Computed values

Zn₃CdO₄ [Pm3̄m] / DFT (LDA) (remark: doubtful: the cell and its end members may not have kept one structure) / energy relative to the composition-weighted average of CdO and ZnO in their Fm3̄m forms 109.3 meV atom⁻¹
ZnCdO₂ [P4/mmm] / DFT-PBEsol (remark: doubtful: the cell and its end members may not have kept one structure) / energy relative to the composition-weighted average of CdO and ZnO in their Fm3̄m forms 109.0 meV atom⁻¹